| formula | space group | system | lab value | method | remark | result |
|---|---|---|---|---|---|---|
| orthorhombic BaSiO₃ | - | (001) biaxial strain, ε = +1.2% | unstrained BaSiO3 (P212121): refractive index 1.67 | hybrid DFT (HSE06) | - | onset of strong absorption (10 per μm) 7.455 eV; reflectance at 589 nm 6.239 %; refractive index at 589 nm 1.666; extinction coefficient at 589 nm 0.000; refractive index at 193 nm 1.896; extinction coefficient at 193 nm 0.001 |
| Ag2HfWO6 | R3 | - | - | DFT (r2SCAN) | doubtful: two programs disagree under PBEsol | onset of strong absorption (10 per μm) 2.780 eV; reflectance at 589 nm 19.32 %; refractive index at 589 nm 2.569; extinction coefficient at 193 nm 1.063 |
| SeO₂ | #26 | biaxially strained by +2% in the (010) plane, cell otherwise fixed | unstrained SeO2 (P42/mbc): refractive index 1.76 (at 589 nm) | HSE06+D3 | - | onset of strong absorption (10 per μm) 5.587 eV; reflectance at 589 nm 9.524 %; refractive index at 589 nm 1.893; extinction coefficient at 589 nm 0.000; refractive index at 193 nm 2.364; extinction coefficient at 193 nm 0.862 |
| Pb₄CdS₅ | #139 | - | - | hybrid DFT (HSE06) | - | onset of strong absorption (10 per μm) 2.248 eV; reflectance at 589 nm 36.60 %; refractive index at 589 nm 4.026; extinction coefficient at 589 nm 0.375; refractive index at 193 nm 1.104; extinction coefficient at 193 nm 1.847 |
| AgSnTlS₃ | #63 | (001) biaxial strain, ε = +1.6% | - | DFT (r2SCAN) | - | onset of strong absorption (10 per μm) 1.752 eV; reflectance at 589 nm 34.96 %; refractive index at 589 nm 3.809; refractive index at 193 nm 1.429; extinction coefficient at 193 nm 1.593 |
| BNH₅Br | #36 | - | - | rev-vdW-DF2 | - | onset of strong absorption (10 per μm) 5.718 eV; reflectance at 589 nm 8.136 %; refractive index at 589 nm 1.798; extinction coefficient at 589 nm 0.000; refractive index at 193 nm 2.240; extinction coefficient at 193 nm 0.319 |
| Be₄CdTe₅ | #119 | - | - | DFT (r2SCAN) | - | onset of strong absorption (10 per μm) 3.124 eV; reflectance at 589 nm 23.93 %; refractive index at 589 nm 2.915; extinction coefficient at 589 nm 0.000; refractive index at 193 nm 1.722; extinction coefficient at 193 nm 2.904 |
| LaInCu₂Te₄ | #10 | same cell size and shape as YInCu₂Te₄ | - | hybrid DFT (HSE06) | - | onset of strong absorption (10 per μm) 1.623 eV; reflectance at 589 nm 37.18 %; refractive index at 589 nm 3.903; extinction coefficient at 589 nm 0.902; refractive index at 193 nm 1.483; extinction coefficient at 193 nm 2.126 |
| Mg5HgS4Se2 | P3m1 | - | - | LAK | - | onset of strong absorption (10 per μm) 3.834 eV; reflectance at 589 nm 15.62 %; refractive index at 589 nm 2.278; extinction coefficient at 589 nm 0.232; refractive index at 193 nm 2.924; extinction coefficient at 193 nm 1.266 |
| CaLa₂TiO₆ | #148 | - | - | DFT-PBEsol | - | onset of strong absorption (10 per μm) 3.571 eV; reflectance at 589 nm 17.66 %; refractive index at 589 nm 2.450; extinction coefficient at 589 nm 0.000; refractive index at 193 nm 2.398; extinction coefficient at 193 nm 0.992 |
| Cu₃AgZn₂Si₂Te₈ | #5 | biaxially strained by +1% in the (010) plane, cell otherwise fixed | - | hybrid DFT (HSE06) | - | onset of strong absorption (10 per μm) 1.816 eV; reflectance at 589 nm 32.34 %; refractive index at 589 nm 3.426; extinction coefficient at 589 nm 0.815; refractive index at 193 nm 1.971; extinction coefficient at 193 nm 2.247 |
| InNbF8 | Amm2 | - | - | rev-vdW-DF2 | - | onset of strong absorption (10 per μm) 4.827 eV; reflectance at 589 nm 7.556 %; refractive index at 589 nm 1.758; extinction coefficient at 589 nm 0.000; refractive index at 193 nm 1.882; extinction coefficient at 193 nm 0.876 |